{"formula": "rhombohedral bismuth(III) telluride", "sg": "R-3m, rhombohedral", "case": "neutral bismuth-site vacancy, Te-rich limit, 35-atom supercell", "xc": "PBE+D4", "remark": "doubtful: it includes the strain energy of another functional's geometry", "defect formation enthalpy ΔHf [eV]": 1.98}
{"formula": "trigonal Nb2S2SeTe", "sg": "P3m1, trigonal", "case": "neutral sulfur-site vacancy (site 1 of 2), supercell size: 24 atoms, reference: pure elements", "xc": "PBE+D3(BJ)", "defect formation enthalpy ΔHf [eV]": 3.11}
{"formula": "monoclinic Ga2In3P3As2", "sg": "Cm, monoclinic", "case": "neutral antisite gallium on the indium sublattice (next to 3 As and 1 P), supercell size: 30 atoms, reference: pure elements", "xc": "PET-OMat-S (machine-learned potential)", "defect formation enthalpy ΔHf [eV]": -0.41}
{"formula": "hexagonal MgLi11", "sg": "P-6m2, hexagonal", "case": "neutral lithium-site vacancy (site 3 of 6), Li-rich limit, 48-atom supercell", "xc": "WC", "remark": "doubtful: it includes the strain energy of another functional's geometry", "defect formation enthalpy ΔHf [eV]": 0.62}
{"formula": "hexagonal lanthanum(III) oxide", "sg": "P-3m1, trigonal", "case": "neutral oxygen-site vacancy (6-fold site), O-rich limit, 30-atom supercell", "xc": "SevenNet-0 (machine-learned potential)", "defect formation enthalpy ΔHf [eV]": 5.99}
{"formula": "trigonal Ta3Ti3C4Si2", "sg": "P3m1, trigonal", "case": "neutral native silicon interstitial, supercell size: 48 atoms, reference: pure elements", "xc": "MACE-MPA-0 (machine-learned potential)", "defect formation enthalpy ΔHf [eV]": 1.29}
{"formula": "tetragonal hafnium zirconate", "sg": "P-4m2, tetragonal", "case": "neutral hafnium-site vacancy, supercell size: 24 atoms, reference: pure elements", "xc": "MACE-MPA-0 (machine-learned potential)", "defect formation enthalpy ΔHf [eV]": 15.89}
{"formula": "hexagonal MoWSe4", "sg": "P-6m2, hexagonal", "case": "neutral antisite selenium on the molybdenum sublattice, supercell size: 24 atoms, reference: pure elements", "xc": "PET-OMat-S (machine-learned potential)", "remark": "doubtful: it includes the strain energy of another functional's geometry", "defect formation enthalpy ΔHf [eV]": 4.77}
{"formula": "rhombohedral KO3Br", "sg": "R3m, rhombohedral", "case": "neutral native bromine interstitial, supercell size: 45 atoms, reference: pure elements", "xc": "LDA", "remark": "doubtful: it includes the strain energy of another functional's geometry", "defect formation enthalpy ΔHf [eV]": 0.61}
{"formula": "tetragonal TiHfN2", "sg": "P4/mmm, tetragonal", "case": "neutral antisite titanium on the hafnium sublattice, supercell size: 32 atoms, reference: pure elements", "xc": "PET-MAD-S 1.6 (machine-learned potential)", "defect formation enthalpy ΔHf [eV]": -0.21}
{"formula": "BiSb3Se4Te2", "case": "neutral antisite bismuth on the selenium sublattice (site 2 of 4) in a sheet, supercell size: 20 atoms, reference: pure elements", "xc": "r²SCAN", "defect formation enthalpy ΔHf [eV]": 0.97}
{"formula": "In3GaAl2N6", "sg": "P3m1", "case": "neutral Al-on-In antisite (site 3 of 3), 36-atom cell, from the pure elements", "xc": "LDA", "remark": "doubtful: it includes the strain energy of another functional's geometry", "defect formation enthalpy ΔHf [eV]": -3.09}